Simulation summary

With GGA-PBEsol, we obtain for cubic Sr6ZrO8 (space group Fm-3m) an electron effective mass of 0.66 m_0. With r²SCAN, we obtain for tetragonal CoPb2 (space group I4/mcm) (remark: without LO-TO splitting) a highest Γ-point phonon frequency of 145 cm⁻¹. With rSCAN, we obtain for hexagonal PdAl2 (space group P-62m) (remark: doubtful: it includes the strain energy of another functional's geometry) an energy difference ΔE with respect to the Fm-3m phase of 50.23 meV per atom. Calculations on tetragonal PtNiCu2 (space group P4/mmm) with GGA-PBEsol yield a V/N of 12.1 Å³ per atom. Calculations on trigonal Hf4ZrS9Te (space group P3m1) (+3% [11-20] uniaxial strain) with rVV10 (remark: without LO-TO splitting) yield a highest Γ-point phonon frequency of 321 cm⁻¹. With AM05, we obtain for Mn2SnSe4 (space group Cmmm) (remark: doubtful: it includes the strain energy of another functional's geometry) an E_form of -0.30 eV/atom. With GGA-PBEsol, we obtain for rhombohedral LaPd2Sb (space group R-3m) a direction-averaged ρλ of 16.60 10⁻¹⁶ Ω m², a (ρλ)_ab of 14.11 10⁻¹⁶ Ω m², a ρ_0λ along c of 25.66 10⁻¹⁶ Ω m², a Hill-averaged Poisson ratio of 0.352, a v_L (polycrystal) of 3.756 km s⁻¹ and a transverse wave speed c_T in a polycrystalline solid of 1.794 km s⁻¹. Calculations on tetragonal AuAg (space group P4/nmm) with vdW-DF3-opt1 yield an E_form of -0.03 eV/atom. Experiment gives Ag0.5Au0.5 (alloy, Fm-3m) a formation enthalpy of -0.95 kcal/mol (solid solution). Calculations on rhombohedral Ca2Co3Au (space group R-3m) ((10-10) in-plane biaxial strain of -2%) with r2SCAN+rVV10 yield a D(E) averaged from about 0.2 eV below to about 0.2 eV above E_F of 0.618 states/eV per atom, a spin polarization near the Fermi level of -59.99 % and a largest local spin magnetic moment μ_spin of 1.672 μB. With GGA-PBEsol, we obtain for BaAuCd3 (space group I4mm) a minimum optical phonon frequency ω_min at the Γ point (imaginary modes negative) of 47.33 cm⁻¹. With r²SCAN, we obtain for TiVInC (space group P-6m2) a room-temperature resistivity of 45.9 μΩ·cm. With PET-OMat-S+D3(BJ) (machine-learned potential), we obtain for tetragonal Ba2SeH2 (space group I4/mmm) ((100) in-plane biaxial strain of -0.5%) an elastic strain energy of 0.299 meV per atom and a mean in-plane normal stress in the tension-positive convention of -0.402 GPa.